Calculated properties

With LAK, we obtain for LaPdCd2 in Cmcm (r2SCAN structure, axes a < c < b) a specific Sharvin conductance, (001) plane of 0.297 ×10¹⁵ S/m², a specific Sharvin conductance, (100) plane of 0.441 ×10¹⁵ S/m², a specific Sharvin conductance, (010) plane of 0.209 ×10¹⁵ S/m², a specific Sharvin conductance, (110) plane of 0.420 ×10¹⁵ S/m², a specific Sharvin conductance, (101) plane of 0.418 ×10¹⁵ S/m² and a specific Sharvin conductance, (011) plane of 0.276 ×10¹⁵ S/m².

Calculations on the gas-phase reaction Al(N(CH3)2)2Cl → AlH(N(CH3)2)Cl + CH3NCH2 with r2SCAN-D4//PBE0-D3(BJ) (remark: not checked against measurements) yield a heat of reaction, ΔH, at 298 K of 169.9 kJ/mol.

With PBEsol with a finer k-mesh on r2SCAN+rVV10 geometries, we obtain for a shorted SrIrO3(001)/PbZr0.5Ti0.5O3(001)/SrIrO3(001) MFM stack (tetragonal P4mm ferroelectric, IrO2 electrode termination) (17 cation planes thick, ending in PbO, ordered alloy, cubic perovskite SrIrO3 strained to fit the film, abrupt single-domain model) (remark: the same calculation in HSE06 missed its lab check; sensitive to spin) an electron injection barrier at the electrode from which the polarization points away of 1.59 eV, an electron Schottky barrier height with polarization pointing toward the interface of 0.50 eV, a hole barrier height for polarization directed away from the interface of 0.82 eV and a Φp (P pointing toward the interface) of 1.91 eV.

With ωB97M-V//ωB97X-D3(BJ), we obtain for the gas-phase dissociation Ru(MeCp)(NH2) → Ru(MeCp) + NH2 (remark: not checked against measurements) a BDE(0 K) of 3.94 eV.

Calculations on substitutional Zn at the Mo site 5.0 Å below the Si-terminated (112) surface of tetragonal MoSi2 with BEEF-vdW on rescaled rev-vdW-DF2 geometries (remark: the same calculation in rev-vdW-DF2 missed its lab check on pure metals) yield a substitution energy of Zn for Mo relative to bulk Zn and bulk Mo of 3.47 eV.

Calculations on SiH3(NEt2) adsorbed on bare α-Al2O3(0001) (coverage 0.73 per nm², reacted: split into SiC4H12N (on Al and O) and H (on Al), 1 Si-H bond opened) with ωB97M-V//r2SCAN+rVV10 (remark: not checked against measurements; other products may be lower) yield an adsorption energy with surface reaction, referenced to the gas-phase molecule (exothermic negative) of -2.72 eV.

With HSE06 on r2SCAN geometries, we obtain for the 4H polytype of SiC (P6₃mc) with nitrogen substituted for 2.08% of its carbon atoms (1.0×10²¹ dopants per cm³) (neutral dopant in a periodic supercell, quasi-cubic site with 4 Si neighbors, undoped r2SCAN lattice parameters, 3m site symmetry, without SOC) (remark: not checked against measurements; another form is close in energy, and other methods may prefer it) a Fermi level position above the CBM of 0.351 eV.

With RPBE//r2SCAN+rVV10, we obtain for the etch step *Co + *Br → CoBr(g) (the Co is an adatom, and takes Br from the terrace) on Co(0001) with 1.2 Br/nm² on the terrace (cell area 0.84 nm²) (remark: not checked against measurements; the open-shell product is less sure; the product is barely a minimum) a product desorption energy of 2.66 eV.